First-principles data

We ran Stillinger-Weber (force field) on CdHgZnSe3 (cadmium mercury zinc selenide) (P3m1) (remark: without LO-TO splitting) and found that its highest Γ-point phonon frequency is 313 1/cm.
We ran r2SCAN meta-GGA on HfTiNbN3 (hafnium titanium niobium nitride) (P-3m1) (+3% uniaxial strain parallel to [0001]) and found that its strain averaged over the two transverse directions is -1.002 %.
We ran PET-OMat-S (machine-learned potential) on CoPt2Si6 (P-3m1) and found that its isotropic shear modulus μ (Hill approximation) is 33.11 GPa, its Young's modulus E in the Hill approximation is 92.53 GPa, its second-order elastic constant C11 is 203.4 GPa, its second-order elastic constant C12 is 113.1 GPa, its second-order elastic constant C13 is 126.4 GPa and its second-order elastic constant C33 is 216.4 GPa.
We ran DFT (PBEsol) on TaWMoAs3 (tantalum tungsten molybdenum arsenide) (P-6m2) (at the lattice parameters of TaWMoP3) and found that its mean density of states in a window of roughly ±0.4 eV centred on E_F is 0.407 states/eV per atom.